DFT results

Calculations on the reaction Zr(HCOO)* + 3 F* → ZrF3(HCOO)(g) at the added Zr atom (originally bonded to 6 F) on β-ZrF4(100) with one added ZrF4 unit (1.54 nm² cell) with HSE06-D3(BJ)//r2SCAN+rVV10 (remark: not checked against measurements) yield a desorption energy of the etching product of 2.26 eV.
With rev-vdW-DF2//r2SCAN+rVV10, we obtain for the reaction Zr(acac)* + 3 F* → Zr vacancy + ZrF3(acac)(g) at a top Zr atom (originally bonded to 6 F; already out on the surface, 6.4 Å from its lattice site) on ZrO2(-111) (monoclinic, fluorinated surface, 18.0 F/nm²) (in a rebuilt form of the surface, 1.33 nm² cell) (remark: not checked against measurements; includes a rearrangement of the surface; the surface has many rebuilt forms, and lower ones may exist; the surface is metastable, as it has a lower form) a desorption energy of the etching product of 2.63 eV.
With ωB97M-V//r2SCAN+rVV10, we obtain for the reaction Ga(NMe3)* + 3 F* → Ga vacancy + GaF3(NMe3)(g) at a top Ga atom (originally bonded to 5 F) on GaF3(01-12), fivefold site (2.01 nm² cell) (remark: not checked against measurements) a desorption energy of the etching product of 4.66 eV.
Calculations on the reaction Al(CF3COO)* + 2 F* → Al vacancy + AlF2(CF3COO)(g) at a top Al atom (originally bonded to 5 F) on alpha-AlF3 (01-12), 5-fold coordinated site (1.92 nm² cell) with r2SCAN+rVV10 (remark: not checked against measurements) yield a desorption energy of the etching product of 6.52 eV.
Calculations on the reaction HfH2* + 2 F* → Hf vacancy + HfH2F2(g) at a top Hf atom (originally bonded to 6 F) on HfOF2 (amorphous) (1.39 nm² cell) with ωB97M-V//r2SCAN+rVV10 (remark: not checked against measurements; one site of one small amorphous model) yield a desorption energy of the etching product of 3.05 eV.
With ωB97M-V//r2SCAN+rVV10, we obtain for the reaction Mg(CNCH3)2* + 2 Cl* → Mg vacancy + MgCl2(CNCH3)2(g) at a top Mg atom (originally bonded to 5 Cl) on MgCl2(10-14) (1.56 nm² cell) (remark: not checked against measurements; a state may be metastable) a desorption energy of the etching product of 2.95 eV.
Calculations on the reaction Zr(HCOO)2* + 2 F* → ZrF2(HCOO)2(g) at the added Zr atom (originally bonded to 6 F) on β-phase ZrF4(100) with a single added ZrF4 unit (1.54 nm² cell) with r2SCAN+rVV10 (remark: not checked against measurements) yield a desorption energy of the etching product of 3.36 eV.
With HSE06-D3(BJ)//r2SCAN+rVV10, we obtain for the reaction Pd(THF)* + 2 Cl* → Pd vacancy + PdCl2(THF)(g) at a top Pd atom (originally bonded to 4 Cl) on (110)-oriented α-PdCl2 (1.55 nm² cell) (remark: not checked against measurements; a state may be metastable) a desorption energy of the etching product of 4.31 eV.